Computed values

Within DFT (PBEsol), ordered ZrSn0.5Ge0.5O4 in #121 is found to have a calculated band gap of 2.48 eV.